Simulation summary

CaLaNi4In2 (Pmm2), neutral La-on-In antisite (site 1 of 2), 32-atom cell / GGA-PBEsol / D(E) averaged from about 0.4 eV below to about 0.4 eV above EF 0.736 states/eV per atom
La3Co2Ni4(010) surface (C2/m, No. 12), 5.9 Å thick layer / GGA-PBEsol (remark: doubtful: the cell isn't fully relaxed) / work function φ 3.3 eV
Rb2RhCo2S4(110) surface (Fmmm, No. 69), 4.9 Å thick layer / HISS / ionization energy 3.8 eV
Al2NP (P3m1), neutral N vacancy (site 2 of 2), 32-atom cell / HSE06 / calculated occupied-unoccupied gap 0.000 eV